DFT results

We ran LAK with a full core hole on r²SCAN geometries on an O atom (neighbours Ga at 1.82 Å (which has 4 O), Zn at 1.91 Å (4 O), Zn at 1.97 Å (4 O)) in amorphous GaZnO_x (Ga/Zn = 1/2) (defect-free, quenched sample 6, 1 eV broadening, energy scale calibrated to ZnO's measured peak) (remark: not checked against measurements; a learned potential made the glass) and found that its O K-edge absorption cross section at the 1st of 2 peaks is 1.10 Mb and its absolute height of the 2nd of 2 peaks in the oxygen K-edge absorption spectrum is 0.44 Mb.

When cleavage on the (111) plane of beryllium selenide (space group F-43m) (cut between atomic planes 2.24 Å apart, with Be outermost on one side and Se on the other) is calculated with r²SCAN, the energy per unit area to pull the two half-crystals rigidly apart by 1.05 Å is 1.628 J m⁻², the energy per unit area to pull the two half-crystals rigidly apart by 1.4 Å is 2.177 J m⁻², the energy per unit area to pull the two half-crystals rigidly apart by 1.9 Å is 2.792 J m⁻², the energy per unit area to pull the two half-crystals rigidly apart by 2.6 Å is 3.266 J m⁻² and the energy per unit area to pull the two half-crystals rigidly apart by 3.6 Å is 3.529 J m⁻².

When the band of the Si-O stretch of OH bonded to Hf and Si (one mode per cell) at the reacting site after the step Hf-O-H* + SiMe3(NMe2) → Hf-O-SiMe3* + HNMe2 (earlier: HfCl4 binds at O-H and loses Cl as HCl, then H2O replaces the grafted group's Cl with OH, releasing HCl (three times)) on SiO2(101) (α-cristobalite, 4.9 single silanols/nm²) (1.6 nm² cell) is calculated with r²SCAN+rVV10 (remark: not checked against measurements; the product may have lower forms), the IR intensity per cell from the dynamic dipole normal to the surface is 52 km/mol.

When an ordered monolayer of the amine C12H27N (R-NH2 → RNH2*, R = dodecyl) on bare (100) surface of TiC is calculated with optB88-vdW on rev-vdW-DF2 geometries (remark: this kind of calculation missed its lab check), the coverage Γ of lowest E per molecule (tested at 3.57, 4.29 and 5.36) is 3.57 molecules/nm².

We ran RPBE on r²SCAN geometries on In_W substitutional defect in amorphous WSi2 (mean over sites) (remark: not checked against measurements; a learned potential made the glass; sites were chosen for an easy hop of the host's atom) and found that its ΔE‡ for the hop into a neighboring W vacancy is 0.84 eV.

When B on Ga's site next to Fe on Ga's site in wurtzite GaN (space group P63mc) (charge +1, spin 3, about C1 symmetry, nucleus: Fe with 4 N at 1.94 to 2.06 Å, part of the defect and with the most spin) is calculated with PBEsol on HSE06 geometries (remark: a state with opposed spins is lower; not HSE06's ground state), the ∫(ρ↑ − ρ↓) dV over the atom's Voronoi cell is 3.844 electrons.

We ran HSE06 (relaxed in HSE06) on one Cl atom replacing one O atom in amorphous In-Ga-Zn oxide (In:Ga:Zn atomic ratio 2:1:1) (at an O site originally bonded to Ga at 1.86 Å, Ga at 1.88 Å, Zn at 2.10 Å, In at 2.14 Å) (remark: a learned potential made the glass; not checked against measurements; one site in one model) and found that its Fermi level, counted upwards from the conduction band minimum, at which the ion takes two electrons and parts into a neutral O vacancy and a distant ion (charge +1) is 0.07 eV.

When a Ga dangling bond (backed by three N) with added OH (charge 0; 0.3 Å into the amorphous Al2O3 from the interface at the Ga face (0001) of Al0.25Ga0.75N; nearest its centre are O at 0.6 Å, H at 1.1 Å and Ga at 1.4 Å) in a stack of Al2O3-covered Al0.25Ga0.75N(0001) is calculated with PBEsol on HSE06 geometries (remark: atoms' shifts narrowly missed their lab check; one small model of the interface; the glass has partly ordered), the defect-induced initial-state O 1s core-level shift for one atom 3.0 Å from the defect center is -0.34 eV, the defect-induced initial-state O 1s core-level shift for one atom 3.1 Å from the defect center is -0.34 eV, the defect-induced initial-state Al 2p core-level shift for one atom 3.2 Å from the defect center is -0.03 eV, the defect-induced initial-state O 1s core-level shift for one atom 3.4 Å from the defect center is 0.11 eV, the defect-induced initial-state Ga 2p core-level shift for one atom 3.5 Å from the defect center is -0.05 eV and the defect-induced initial-state Al 2p core-level shift for one atom 3.5 Å from the defect center is 0.08 eV.

When niobium incorporated at one Si lattice site 1.9 Å beneath the NbSi2(10-12) surface (Si-terminated) is calculated with RPBE on rescaled rev-vdW-DF2 geometries (remark: the same calculation in rev-vdW-DF2 missed its lab check on pure metals), the formation energy of substitutional Nb on the Si site (referenced to the elemental solids) is 1.61 eV and the segregation energy E_seg with respect to the same type of site at a depth of 4.1 Å (negative if this site is favoured) is -0.20 eV.

When the reaction FeCl3* → Fe vacancy + FeCl3(g) at a top Fe atom (originally bonded to 5 F) on fivefold site of FeF3(01-12) (1.33 nm² cell) is calculated with r²SCAN+rVV10 (remark: not checked against measurements; a state may be metastable), the desorption energy of the volatile etch product is 2.76 eV.

We ran HSE on the indium vacancy after addition of 2 H in the near-interface region of Al2O3 (amorphous) on In2O3(001) (bixbyite) (3.7 Å into the bixbyite In2O3 from interface 1) (remark: one site in one model; this method missed its lab check) and found that its isotropic O-17 hyperfine coupling constant of the atom with the largest spin density, charge state +2 is -50.0 MHz.

When the band of the umbrella of CH3 bonded to C (one mode per cell) at the reacting site before the step Et* + H* → C2H6 (earlier: C2H6 dissociates at a bond to H) on pristine Ir(111) slab (1.0 nm² cell) is calculated with rev-vdW-DF2 (remark: not checked against measurements), the IR intensity per cell from the dynamic dipole normal to the surface is 0.4 km/mol.